Computed values

r2SCAN run on Ag2 Ca1 Se2 (space group #164) finished: E_form = -0.99 eV per atom
HSE06+BSE run on K2NiF4-type Ca2GeO4 finished: power reflection coefficient at 589 nm = 11.42 %, index of refraction n for 589 nm light = 2.021
HSE06 run on C12H30I4N2 (space group #12) finished: calculated band-gap energy = 2.75 eV
PBEsol run on Co3 Mn2 Si1 (space group #65), +3% isotropic strain within the (001) plane finished: a-axis lattice constant = 4.065 angstrom, lattice constant b = 12.27 angstrom, unit-cell parameter c = 5.396 angstrom, calculated density = 7.768 g/cm3, nearest-neighbor distance averaged over all atoms = 2.413 angstrom, min. Mn–1NN distance = 2.433 angstrom
r2SCAN run on Ag1 Cd1 Li1 S4 Si1 (space group #82) finished: calculated density = 3.735 g/cm3, nearest-neighbor distance averaged over all atoms = 2.274 angstrom, a-axis lattice constant = 5.514 angstrom, unit-cell parameter c = 11.22 angstrom, avg. NN distance at the Li site (4 neighbors) = 2.408 angstrom
AM05 run on Cr3 Ni1 (space group #223) finished: density of states within about 0.2 eV of the Fermi energy = 1.450 states/eV per atom
MACE-MPA-0 (machine-learned potential) run on Ba2 Ge1 O4 (space group #40) finished: frequency of the lowest Γ-point optical mode (negative values denote imaginary frequencies) = 38.68 cm^-1
vdW-DF-C09 run on ordered Hf0.25Zr0.75P (space group #164), P-3m1 site ordering, fraction of unlike pairs = 5% finished: density of states within about 0.4 eV of the Fermi energy = 0.304 states/eV per atom